Computed values

Rh self-diffusion along the Σ11 (113)[1-10] symmetric tilt grain boundary in fcc Rh by PBEsol (remark: the same calculation in r2SCAN missed its lab check) => diffusion activation energy along [1-10], including any defect formation 2.58 eV, diffusion activation energy along [33-2], including any defect formation 3.57 eV, activation energy difference relative to bulk diffusion, along the easiest direction -1.49 eV
Ru (ruthenium) (Fm-3m), germanium on a ruthenium site at a coherent twin boundary (CTB) on (111) by r²SCAN => germanium Bader net charge at the nearest site to the fault plane 0.16 e, nearest-neighbour distance of Ge at the site closest to the fault plane 2.681 Å, Q_Bader(Ge), far from the fault 0.13 e, dNN(Ge) far from the fault 2.722 Å, V_rel (far from the fault) 1.3 Å³
pyridine adsorbed on Si0.5Ge0.5(100)-(2×1), with one H on each dimer atom, intact molecule, surface coverage 0.82 nm^-2 by r2SCAN+rVV10 (remark: not checked against measurements; one random arrangement of the alloy) => adsorption energy, negative when adsorption is favourable -0.32 eV
AlH2F adsorbed on Ir(111) by rev-vdW-DF2 (remark: this method missed its lab check on binding energies; a bond is so stretched that an adsorbate may be little more than its pieces) => G_ads (harmonic), 10 Pa, 200 °C -2.75 eV, G_ads (harmonic), 10 Pa, 300 °C -2.50 eV, G_ads (harmonic), 10 Pa, 400 °C -2.25 eV
hydrogen-containing amorphous carbon (36 at.% H, cell formula C96H54), one Ar atom, bottleneck site of one cell, centred 1.32 Å from the nearest atom of the original gas-free glass, encircled by 21 C ring atoms, nearest contact argon to hydrogen at 2.17 Å by r2SCAN+rVV10 (remark: the glass is a bond-switching model) => hop distance over the barrier 5.5 Å, maximum net host-atom displacement Δr_max for the jump 0.5 Å, ΔE‡ for that one hop from the shallower to the deeper site (coarser settings) 1.40 eV, barrier height of that single hop above the lower of its two minima, at coarser numerical settings 2.07 eV
diamond cubic Si (Fd-3m), interstitial N, neutral, 1 unpaired electron, 1e20 defects/cm³, 300 K, relaxation-time approximation by PBEsol (partly with r2SCAN force constants) + T-matrix and Boltzmann transport (remark: the same calculation in r2SCAN missed its lab check; leaves out scattering by the defect's spin or reorientation; from a small supercell, whose images affect the defect strongly) => frequency below which phonons contribute 50% of κL 1.4 THz, mean free path below which phonons carry 50% of the heat 2000 nm
amorphous HfO2 with 6.7 OH per nm², As atom (bonded to 3 H, and to Hf of the surface) of intact adsorbed AsH3, coverage 0.84 per nm² by r2SCAN ΔSCF on r2SCAN+rVV10 geometries (remark: its lab check passed, but had no case like this; one small patch, and a learned potential made the glass; its calibration, in a metal, may not carry over) => binding energy Eb of the arsenic 3d5/2 level with respect to the vacuum level of the surface without adsorbates (calibrated to one measured line) 47.78 eV
melt-quenched amorphous InGaZnO4 (quench rate 270 K/ps), H atom (neighbours Zn at 1.69 Å (which has 3 O), Zn at 1.72 Å (3 O), In at 2.34 Å (2 O); nearest O at 2.57 and 2.81 Å) at an O vacancy holding one H (charge -1; as H on metal; the missing O was bonded to 2 In and 2 Zn; nearest metals Zn at 1.7 Å, Zn at 1.9 Å, In at 2.7 Å, In at 2.7 Å and Ga at 3.2 Å) by LAK on r2SCAN geometries (remark: such values missed their lab check, which had only other elements; a learned potential made the glass; metals trap two of the electrons, and in HSE06 such forms are almost never as stable as charge +1; includes a lasting rearrangement of the glass) => electric quadrupole coupling constant C_Q of the ²H nucleus 0.051 MHz, asymmetry parameter of the nuclear quadrupole interaction 0.61
BF3 adsorbed on bare anatase TiO2(101), coverage 0.86 per nm², intact by r2SCAN+rVV10 (remark: not checked against measurements) => adsorption energy, negative when adsorption is favourable -1.16 eV
aqueous cleavage of the Ti-N bond of Ti(NH2)3-NHTi(NH2)3 (a cluster model of a nitrogen-rich nitride of Ti) by HO2⁻ (keeping its O-O bond), 3 extra explicit H2O, [etchant] = 1 M, direct route, no adduct by ωB97M-V/C-PCM//B3LYP-D4 (remark: this method missed its lab check; the metal has fewer neighbors than in many solids, so may react far more easily than its film; the metal may hold too few waters; ωB97M-V's barriers on metals are below measured ones; forms with a further bridge, which can be much lower, were left out) => Gibbs energy of activation at 25 °C taken as the largest increase from the reactants or any preceding minimum 13.0 kJ mol⁻¹, log10 k (Eyring, per bond, k in s⁻¹, 25 °C, 1 M etchant) 10.5
wurtzite-structure GaN with 41.7% of its cation sites occupied by Y, zero pressure, one Ga28Y20N48 SQS by HSE06 (remark: not checked against measurements) => ε⊥^S (static, E ⊥ c) 11.70, static dielectric constant along c at fixed strain 14.81
oxygen vacancy in amorphous In–Ga–Zn–O (In:Ga:Zn = 1:1:2), structure 8, 162 atoms per cell by HSE06 (relaxed in HSE06) + transition-state theory with r2SCAN prefactors (remark: a learned potential made the glass; not checked against measurements; corrected for the glass's own relaxation) => log₁₀ D_eff (cm² s⁻¹) at 100 °C, accounting for trapping in charge state 0, with the Fermi level at the conduction-band minimum -15.7, log₁₀ D_eff (cm² s⁻¹) at 200 °C, accounting for trapping in charge state 0, with the Fermi level at the conduction-band minimum -12.8, log₁₀ D_eff (cm² s⁻¹) at 300 °C, accounting for trapping in charge state 0, with the Fermi level at the conduction-band minimum -11.0, log₁₀ D_eff (cm² s⁻¹) at 400 °C, accounting for trapping in charge state 0, with the Fermi level at the conduction-band minimum -9.7
vacancy-compensated Gd-doped HfO2 (monoclinic, P21/c) with 6.25% Gd on cation sites and 1.56% vacancies on O sites, on a (111) polar-phase template at 0% epitaxial strain, in its own energetically favored orientation, one Hf30Gd2O63 quasirandom configuration by LDA (remark: not checked against measurements; the monoclinic phase is strongly distorted) => average low-frequency dielectric constant at constant strain 25.3, εzz(0) at fixed strain, z along the film normal, long axis ≈55° and twofold axis ≈55° from z, z within its acute angle 23.5, average ion-clamped dielectric constant ε∞ 4.94, smallest principal component of the clamped static dielectric tensor 17.3, intermediate principal low-frequency dielectric constant at constant strain, ionic plus electronic 23.1, maximum principal static dielectric constant, strain-clamped 35.4
3-atom Mo cluster on β-Si3N4(0001) with 6.0 Si-H and 6.0 NH per nm², lowest-energy structure found, surface reactions included by r2SCAN+rVV10 (remark: this method missed its lab check; it reacts with the surface, and a lower structure may well be missing) => binding energy per atom relative to isolated adatoms (positive = bound) 2.37 eV, E_f/atom, referenced to the bulk metal 2.73 eV, energy released per atom on forming the adsorbed cluster from free gas-phase atoms (positive if exothermic) 3.26 eV
near-interfacial nitrogen vacancy in the Si3N4/Si(001) system, 3.7 Å into the amorphous Si3N4 from interface 1, total charge +1, reaction: the N vacancy + H2 → 2 H on its cations by r²SCAN (remark: one path at one site in one model; a route with other bond changes is lower; only H's modes are counted; not checked against measurements) => vibrational zero-point term in the forward activation barrier for ¹H 0.020 eV, zero-point energy contribution to the forward reaction barrier for deuterium 0.014 eV, ZPE(transition state) − ZPE(final state) for hydrogen -0.064 eV, ZPVE correction to the reverse reaction barrier with D -0.045 eV, zero-point vibrational energy (ZPVE) correction to the energy of reaction, with H 0.084 eV, ZPE correction to the reaction energy (D) 0.059 eV
zinc-blende cadmium sulfide, germanium atom occupying a sulfur lattice site by HSE06 => (2+/4+) charge transition level above the VBM 0.83 eV, (2+/4+) charge transition level below the CBM 1.28 eV, (0/2+) charge transition level above the VBM 1.06 eV, (0/2+) charge transition level below the CBM 1.04 eV, (1−/0) charge transition level above the VBM 1.73 eV, (1−/0) charge transition level below the CBM 0.38 eV
an N dangling bond (backed by three Ga) near the interface of Si3N4 on the polar faces of GaN, 0.9 Å into the GaN from interface 2, the N face, (000-1), of GaN against Si3N4, total charge 0, reaction: N• + H2 → N-H + H by HSE06 (remark: one path at one site in one model; the released atom ends up bonded, not free; the start is hardly a minimum; not checked against measurements) => forward energy barrier 0.02 eV, reaction energy ΔEr (EFS − EIS) -1.17 eV
the gas-phase dissociative ionization e⁻ + SiI(NMe2)3 → SiI(NMe2)2⁺ + NMe2 + 2 e⁻ by ωB97M-V//ωB97X-D3(BJ) (remark: not checked against measurements) => thermochemical threshold at 0 K 9.85 eV
clean InAs (110), reaction Al (adatom) + In (top layer) → Al (top layer) + In (adatom) (an adatom's exchange into the top layer), slab model with a 1.57 nm² lateral cell by RPBE//r2SCAN+rVV10 (remark: not checked against measurements; its electronic state is in doubt) => reaction energy, E(products) − E(reactants) -0.91 eV
Ti(NEtMe)4 adsorbed on α-cristobalite SiO2(101) with 4.9 single silanols per nm², intact molecule, surface coverage 0.61 nm^-2 by ωB97M-V//r2SCAN+rVV10 (remark: the same calculation in r2SCAN+rVV10 missed its lab check; at best metastable, as a reacted form is lower in r2SCAN+rVV10) => adsorption energy, negative when adsorption is favourable -1.19 eV
P21/c HfO2 with 12.5% of the cations replaced by Sn, zero pressure, one Hf28Sn4O64 SQS by r2SCAN+rVV10 => average low-frequency dielectric constant at constant strain 17.1, smallest principal component of the clamped static dielectric tensor 14.1, intermediate principal low-frequency dielectric constant at constant strain, ionic plus electronic 17.7, maximum principal static dielectric constant, strain-clamped 19.4
NH3* + Cl* -> NH2* + HCl* on Mo (110) by harmonic transition-state theory on optB88-vdW//rev-vdW-DF2 (remark: the same calculation in rev-vdW-DF2 missed its lab check on barriers; probably too high; only an estimate, as no saddle converged) => log₁₀(k1/s⁻¹), forward step, per site with θ = 1 for each adsorbed reactant, T = 200 °C -4.1, log₁₀(k1/s⁻¹), forward step, per site with θ = 1 for each adsorbed reactant, T = 300 °C -1.0, log₁₀(k1/s⁻¹), forward step, per site with θ = 1 for each adsorbed reactant, T = 400 °C 1.2, log10(k_rev/s⁻¹) at 300 °C, per site at unit coverages 11.6
gas-phase reaction Hf(CH3O)(MeCp)2(CH3) + cyclo[NHSiH2NHSiH2] → Hf(NHSiH2NHSiH2OCH3)(MeCp)2(CH3), second reactant: a molecular model of a silazane ring of two Si; surface modeled: silicon nitride by r2SCAN-D4//ωB97X-D3(BJ) (remark: not checked against measurements; a structure keeps a stray imaginary mode) => ΔH of reaction at 298 K -96.8 kJ mol⁻¹
2H-aluminum nitride, antisite aluminum on the nitrogen sublattice, charge +1, spin 3/2, about C3v symmetry, nucleus: Al with 4 N at 1.85 to 1.95 Å and 1 Al at 2.61 Å, 4.58 Å from the atom with the most spin, mean of 3 alike by DD-PBE0 on HSE06 geometries (remark: the sign means little, as η is near 1) => ²⁷Al quadrupolar coupling constant -7.22 MHz
gas-phase dissociative ionization e⁻ + MgH(tBu) → MgH⁺ + tBu + 2 e⁻ by B2GP-PLYP-D3(BJ)//ωB97X-D3(BJ) (remark: not checked against measurements) => thermochemical threshold at 0 K 8.98 eV
aqueous-phase scission of the vanadium–oxygen bond in VO(OH)2-OVO(OH)2 (a molecular model for V2O5) by the F⁻ ion, microsolvated by 3 extra waters, 1 mol/L etchant, metal binds the entering ligand first by r2SCAN-D4/SMD//B3LYP-D4 (remark: this method missed its lab check; the change with temperature is unreliable; the metal has fewer neighbors than in many solids, so may react far more easily than its film; the metal may hold too few waters; ωB97M-V's barriers on metals are below measured ones; forms with a further bridge, which can be much lower, were left out) => log10 k (Eyring, per bond, k in s⁻¹, 80 °C, 1 M etchant) 6.0
freestanding ZnO thin film with (10-10) orientation and 6 cation layers derived from the wurtzite structure (P63mc), cell: 2×1, cell area: 34 Å², NH3 uptake: 1 per face per cell by r2SCAN+rVV10 (remark: not checked against measurements; sensitive to the arrangement of H; the k-mesh can miss a band edge) => ionisation energy on the higher-vacuum-level side 3.94 eV, ionisation energy on the lower-vacuum-level side 3.91 eV, electron affinity χ on the side with the higher vacuum level 2.63 eV, electron affinity (EA) on the lower-vacuum-level side 2.60 eV, calculated band gap (counting any surface states) 1.31 eV
3C-SiC (F-43m) with P on 3.7% of the Si sites (1.8×10²¹ cm⁻³), periodic array of neutral dopants, at the undoped r2SCAN lattice, no spin-orbit coupling by TASK on r2SCAN geometries (remark: the same calculation in HSE06 missed its lab check) => calculated Δ(EC − EV) on doping for the host-like band edges -0.061 eV
the second transition state in the aqueous cleavage of the Si-O bond of Si(OH)3-OPO(OH)2 (a cluster model of phosphosilicate glass) by F⁻, 3 further explicit waters, etchant at 1 mol/L, associative path; at this point: Si-O breaks by B3LYP-D4/C-PCM => Si(central)–O(leaving) bond length 2.306 Å, unsigned wavenumber of the imaginary mode 134 cm⁻¹
gas-phase dissociative ionization e⁻ + C5F12 → n-C3F7⁺ + C2F5 + 2 e⁻, parent molecule: perfluoropentane by B2GP-PLYP-D3(BJ)//ωB97X-D3(BJ) (remark: this method's mean absolute error is over its lab check's limit) => thermochemical threshold at 0 K 12.71 eV
OSG (SiCOH) with two methyl groups per three Si atoms (modeled as Si27C18O45H54), reaction Si-O + HBr → Si-Br + H-O of one molecule with one Si-O bond, one bond selected for low ETS, r = 1.63 Å, θ(Si–O–Si) = 140°, nearest neighbors of attacked Si: 3 O and 1 C, of leaving O: 2 Si by PBE0-D3(BJ) on r2SCAN+rVV10 geometries (remark: the glass is a bond-switching model) => calculated zone-center band gap of the bare supercell before adding the molecule 7.88 eV, calculated Γ-point band gap of the supercell in the pre-reaction complex 7.49 eV, calculated zone-centre energy gap of the cell at the reaction's saddle point 7.04 eV, calculated HOMO–LUMO gap of the product cell at Γ 7.75 eV
zinc-blende AlAs (F-43m), F on As's site, neutral, F relaxed off the site, like an interstitial beside a vacancy by PBEsol (partly with r2SCAN force constants) + T-matrix and Boltzmann transport (remark: the same calculation in r2SCAN missed its lab check) => 300 K lattice thermal conductivity at a defect density of 1E17 cm-3 70.3 W/m·K, lattice thermal conductivity at 300 K for a defect concentration of 1 × 10¹⁸ cm⁻³ 67.9 W/m·K, 300 K lattice thermal conductivity at a defect density of 1E19 cm-3 53.0 W/m·K, lattice thermal conductivity at 300 K for a defect concentration of 1 × 10²⁰ cm⁻³ 24.0 W/m·K, phonon thermal conductivity at 300 K and a defect density of 1 × 10²¹ cm⁻³ 8.23 W/m·K